Task: estimate the r²SCAN result for the Sb$_{Sn}$ defect (site 1 of 2) in Sn$_3$AgPd$_{12}$ (P4/mmm) (1 of 6 replaced).
Answer: a-axis lattice constant 4.002 Å, c lattice constant 15.90 Å, average nearest-neighbor distance at the 12-coordinate dopant site 2.829 Å and relative change in mean atomic volume 0.159 %

Task: estimate the r²SCAN result for the Ti$_{Co}$ defect in Heusler Co$_2$MnSi (1 of 16 replaced).
Answer: a-axis lattice constant 5.631 Å, average nearest-neighbor distance at the 8-coordinate dopant site 2.534 Å and relative change in mean atomic volume 2.532 %